Computed values

Task: estimate the r2SCAN+rVV10 result for the reaction Zr-O + NH3 → Zr-NH2 + H-O of one molecule with one Zr-O bond in amorphous ZrSiO4 (at one 2.24 Å bond picked as typical, with the attacked Zr bonded to 6 O, and the leaving O to 1 Si and 2 Zr at angles of 106° and 129° to the bond, with the molecule beside it, before it reacts) (remark: a learned potential made the glass; other bonds change too).
Answer: d(Zr–O) between the attacked and leaving atoms 2.23 angstrom, distance between the attacked Zr and the N of the molecule 4.66 angstrom, interatomic distance between the reacting molecule's N and the migrating H 1.02 angstrom and distance between the leaving O and the transferred H 3.28 angstrom